DFT results

| Crystal | Symmetry | System | Method | Remark | Result |
|---|---|---|---|---|---|
| BaAu3In3 | Pmmn | - | r²SCAN+rVV10 | - | magnetic moment 0.0 μB per atom |
| Ta2HfC3 | #71 | (010) slab | r2SCAN meta-GGA | - | adsorption energy of whole H2 in r2SCAN -0.17 eV |
| InAl3P4 | P-43m | Pd on Al's site | the study of a defect (r²SCAN, along one configuration coordinate) | - | width of the defect's emission band at half its height, at 300 K 0.26 eV; defect's Huang-Rhys factor 6.1 |
| Hf4N3 | #160 | - | OFR2 | - | volume 13 Å³ per atom |
| Ga9Ni2Y3 | #71 | (123) slab, nonmagnetic calculation | r2SCAN meta-GGA | - | work function 4.1 eV |
| ZnCN2 | R-3m | ion: Cu, by: interstitial, directions: 1 | r²SCAN (on a learned potential's structures, which DFT didn't relax again where its forces were small, with any size correction from that potential's own relaxations) | here with no correction for the supercell's size | migration barrier for interstitial Cu along the easiest path 0.615 eV |
| V2O11Se2 | #15 | - | r2SCAN meta-GGA | - | shear modulus 27 GPa; Young's modulus 65 GPa |
| Zn2Cd2Te3Se | #5 | - | r2SCAN meta-GGA | - | formation energy -0.6 eV per atom |